Computed values

Q: What does r2SCAN give for a (100)-oriented TiSn2O4 surface (P4_2/mbc, no. 135)?
A: The surface energy is 0.29 J/m².

Q: What does r²SCAN+rVV10 give for a (211)-oriented antiperovskite Ba3SnO surface?
A: The surface energy is 0.71 J/m².

Q: What does PBE give for a (111)-oriented L12 lanthanum tristannide surface (Pm-3m, no. 221)?
A: The surface energy is 0.50 J/m².

Task: estimate the r²SCAN+rVV10 result for a (02-21)-oriented LiBaHTe surface (P3m1, no. 156).
Answer: surface energy 0.63 J/m²

Task: estimate the r2SCAN result for a (111)-oriented Ra2PdAu surface (Fm-3m, no. 225).
Answer: surface energy 0.48 J/m²

Task: estimate the r2SCAN result for a (100)-oriented TaMoS4 surface (Pmma, no. 51).
Answer: surface energy 0.04 J/m²

Q: What does r²SCAN+rVV10 give for a (010)-oriented NbSnSb surface (Fmmm, no. 69) (same facet, different termination)?
A: The surface energy is 1.29 J/m².

Q: What does r2SCAN give for the (010) surface of β-PtO2 (Pnnm)?
A: The surface energy is 1.96 J/m².